First-principles data

Compound  Space group  System  Theory  Remark  Result
monoclinic Cd₂AgInS₄  Cm  -  DFT-r2SCAN  -  average distance from Cd to its 4 nearest neighbors 2.548 angstrom
tetragonal ZrWCoSi₂  I4̄m2  -  DFT-r2SCAN  -  N(E) within ~0.4 eV of EF 0.608 states/eV per atom; spin polarization near EF -14.98 %; maximum site-projected spin moment 1.565 μ_B
MgLa₂Ga₂  -  (100)-oriented slab, about 8 Å thick, orientation given in the ordered crystal's axes, with aluminum in place of the outermost gallium  DFT-HSE06  -  calculated electronic band gap 0.0 eV
cubic NaInGe  F4̄3m  Cd-for-Na substitution, 1/8 substitution  AM05  doubtful: it includes the strain energy of another functional's geometry  substitution energy E_sub 0.8 eV
monoclinic PbGeP₂O₈  C2/c  neutral antisite P on the Ge sublattice, periodic cell with 48 atoms  DFT-PBEsol  -  net spin magnetisation per cell 1 μ_B; maximum site-projected spin moment 0.270 μ_B
cubic europium hafnate  Fd3̄m  neutral O vacancy (next to 2 Hf), 44-atom supercell, elemental reference states  DFT-PBEsol  -  formation energy 2.1 eV
NiCu  P63/mmc  (10-10) surface, 8.6 Å film  DFT-PBEsol  -  workfunction 5.0 eV
CsCl-type TiRu  -  Sc-for-Ru substitution, Sc doping level: 12.5%  DFT-r2SCAN  -  N(E) within ~0.4 eV of EF 0.579 states/eV per atom
trigonal Ag₂HfCl₆  P3̄1m  2D slab, 4-layer  HSE06+D3  doubtful: the cell may not be fully relaxed  valence band maximum below the vacuum level 8.0 eV
orthorhombic ordered Mg₀.₅Cd₀.₅Te  Pmn2₁  neutral Cd vacancy, 32-atom supercell, elemental reference states  PET-OMat-S (machine-learned potential)  -  formation energy 2.6 eV
monoclinic Ti₃Nb₃C₂N₄  Pm  -  BEEF-vdW  -  N(E) within ~0.4 eV of EF 0.403 states/eV per atom
cubic ordered NaCdAs₀.₂₅P₀.₇₅  P4̄3m  -  mTASK  -  electron band mass 0.10 mₑ